α-Al2O3 (space group #167), aluminum-site rhenium (ReAl), charge +1, spin 3/2, about C3 symmetry, nucleus: O with 3 Al at 1.86 to 2.01 Å and 1 Re at 1.98 Å, 1.98 Å from the atom with the most spin, mean of 3 alike by hybrid DFT (HSE06) (remark: the sign means little, as η is near 1) => electric quadrupole interaction constant eQV_zz/h of O-17 2.79 MHz, asymmetry parameter of the electric-field-gradient (EFG) tensor 0.94